Calculated properties

- aqueous cleavage of the Sn-O bond of Sn(OH)3-OZn(OH)(H2O)2 (a cluster model of an oxide of In, Ga, Zn or Sn, such as IGZO or ITO) by H2O2 (keeping its O-O bond), microsolvated by 3 extra waters, 1 mol/L etchant, metal binds the entering ligand first: PBE0-D3(BJ)/SMD//B3LYP-D4 (remark: this method missed its lab check; includes the metal's uptake of water; the metal may hold too few waters; forms with a further bridge, which can be much lower, were left out) G_rel of the product complex (25 °C, reference: infinitely separated reactants) -56.5 kJ mol⁻¹
- H3PO4-assisted hydrolysis of the Si–N bond in SiH(NH2)2-NHSiH3 (a cluster model of H-rich nitride or polysilazane) in aqueous solution, 3 extra explicit H2O, [etchant] = 1 M, associative pathway: r2SCAN-D4/SMD//B3LYP-D4 (remark: this method missed its lab check) G_rel of the product complex (25 °C, reference: infinitely separated reactants) -107.9 kJ mol⁻¹
- the aqueous cleavage of the Hf-O bond of Hf(OH)3-OSi(OH)3 (a cluster model of a silicate of Hf) by HF, 3 further explicit waters, etchant at 1 mol/L, a path on which the metal first binds the new group: r2SCAN-D4/SMD//B3LYP-D4 (remark: this method missed its lab check; includes the metal's uptake of water; the metal may hold too few waters; forms with a further bridge, which can be much lower, were left out) G_rel of the product complex (25 °C, reference: infinitely separated reactants) -68.5 kJ mol⁻¹
- aqueous InCl2(H2O)-PH2 + H3PO4 reaction (In–P cleavage, InP cluster model), microsolvated by 3 extra waters, 1 mol/L etchant, metal binds the entering ligand first: ωB97M-V/C-PCM//B3LYP-D4 (remark: this method missed its lab check; includes the metal's uptake of water; the metal may hold too few waters) G_rel of the product complex (25 °C, reference: infinitely separated reactants) -25.4 kJ mol⁻¹
- aqueous cleavage of the Si-O bond of Si(OSi(OH)3)2F-OSi(OH)3 (a cluster model of SiO2) by HF, 3 extra explicit H2O, [etchant] = 1 M, associative pathway: LC-ωPBE-D3(BJ)/SMD//B3LYP-D4 (remark: this method missed its lab check) G_rel of the product complex (25 °C, reference: infinitely separated reactants) 19.2 kJ mol⁻¹
- cleavage of the Si–N bond of the silicon nitride cluster model Si(NHSiH3)3-NH2 by H3PO4 in aqueous solution, 3 extra explicit H2O, [etchant] = 1 M, associative pathway: r2SCAN-D4/SMD//B3LYP-D4 (remark: this method missed its lab check) G_rel of the product complex (25 °C, reference: infinitely separated reactants) -88.0 kJ mol⁻¹
- cleavage of the Si–O bond by aqueous NH2O⁻ in the SiF3-OSi(OH)3 cluster model of SiO2, 3 extra explicit H2O, [etchant] = 1 M, associative pathway: LC-ωPBE-D3(BJ)/SMD//B3LYP-D4 (remark: this method missed its lab check) G_rel of the product complex (25 °C, reference: infinitely separated reactants) -79.8 kJ mol⁻¹
- the aqueous cleavage of the Si-O bond of SiF3-OSiH3 (a cluster model of SiO2) by HF2⁻ with NH4⁺, 3 further explicit waters, etchant at 1 mol/L, its parts already together, associative path: LC-ωPBE-D3(BJ)/SMD//B3LYP-D4 (remark: this method missed its lab check) G_rel of the product complex (25 °C, reference: infinitely separated reactants) -33.1 kJ mol⁻¹
- the aqueous cleavage of the In-O bond of In(OH)2(H2O)-OIn(OH)2(H2O) (a cluster model of In2O3) by HF2⁻, 3 further explicit waters, etchant at 1 mol/L, a path on which the metal first binds the new group: ωB97M-V/C-PCM//B3LYP-D4 (remark: this method missed its lab check; includes the metal's uptake of water; the metal may hold too few waters; forms with a further bridge, which can be much lower, were left out) G_rel of the product complex (25 °C, reference: infinitely separated reactants) -78.5 kJ mol⁻¹
- the aqueous cleavage of the Si-F bond of Si(OH)F2-F by acid hydrolysis with H3O⁺, 3 further explicit waters, etchant at 1 mol/L, associative path: DLPNO-CCSD(T)/CBS//B3LYP-D4 plus ωB97M-V/SMD solvation (remark: this method missed its lab check; probably too high, as the hydronium must stay beside the bond) G_rel of the product complex (25 °C, reference: infinitely separated reactants) 67.8 kJ mol⁻¹
- breaking of the Ge-O bond in a cluster model of SiGe oxide, Ge(OH)2F-OSiH3, on reaction with H3PO4 in the aqueous phase, 3 extra explicit H2O, [etchant] = 1 M, associative pathway: LC-ωPBE-D3(BJ)/SMD//B3LYP-D4 (remark: this method missed its lab check) G_rel of the product complex (25 °C, reference: infinitely separated reactants) 23.5 kJ mol⁻¹
- germanium-silicon bond oxidation reaction between HO2⁻(aq) and Ge(OSiH3)3-SiH3 (cluster representation of SiGe with its native oxide on top), multistep oxidation in 1 M etchant with 3 extra explicit solvent waters: PBE0-D3(BJ)/SMD//B3LYP-D4 (remark: this method missed its lab check) G_rel of the product complex (25 °C, reference: infinitely separated reactants) -450.0 kJ mol⁻¹